Simulation summary

formula, space group, case, method, defect formation energy [eV]
HgCaSrP2, "Cmc21, No. 36", "neutral P-on-Hg antisite defect, vs. pure elements, 30 atoms/cell", GGA-PBEsol, 1.5
AgMg2O6I, "R3, No. 146", "neutral I-on-Mg antisite defect (site 1 of 2), vs. pure elements, 40 atoms/cell", r²SCAN, 8.5